Calculated properties

1. KAg(NO₃)F (space group P2₁2₁2₁, orthorhombic): DFT (r2SCAN) total magnetic moment per atom 0.0 μB/atom
2. Mo3Cr (space group Pm-3n): DFT (r2SCAN) total magnetic moment per atom 0.0 μB/atom
3. CoPtGa₂O₆ (space group Pna2₁, orthorhombic): r2SCAN+U total magnetic moment per atom 0.0 μB/atom
4. Hf2WO7 (space group P-1): r2SCAN+rVV10 total magnetic moment per atom 0.0 μB/atom
5. Mg2InO4 (space group Fd-3m): DFT (r2SCAN) total magnetic moment per atom 0.1 μB/atom
6. Cu₂AgP₂ (space group I4/mmm, tetragonal): r2SCAN+rVV10 total magnetic moment per atom 0.0 μB/atom
7. tricopper silicide (space group Pmmn, orthorhombic): r2SCAN+rVV10 total magnetic moment per atom 0.0 μB/atom
8. LaIrS₃ (space group Pnma, orthorhombic): DFT (r2SCAN) total magnetic moment per atom 0.0 μB/atom
9. NpPd₂Sb (space group P2₁/m, monoclinic): r2SCAN+rVV10 (remark: the magnetic order is undecided) total magnetic moment per atom 0.0 μB/atom
10. Pd₂InF₇ (space group P2/m, monoclinic): DFT (r2SCAN) total magnetic moment per atom 0.0 μB/atom
11. Ca₂LaGaS₅ (space group P4/mmm, tetragonal): DFT (r2SCAN) total magnetic moment per atom 0.0 μB/atom
12. Ga₈Si (space group Pmna, orthorhombic): DFT (r2SCAN) total magnetic moment per atom 0.0 μB/atom
13. Ni3Pd13Te2 (space group C2/m): DFT (PBEsol) (remark: the magnetic order is undecided) total magnetic moment per atom 0.0 μB/atom
14. Zr₂Ta₆O₁₉ (space group P6₃/mcm, hexagonal): r2SCAN+rVV10 total magnetic moment per atom 0.0 μB/atom
15. In₂WO₇ (space group P1̄, triclinic): r2SCAN+rVV10 total magnetic moment per atom 0.0 μB/atom
16. Bi₂SnS₅ (space group Pnma, orthorhombic): r2SCAN+rVV10 total magnetic moment per atom 0.0 μB/atom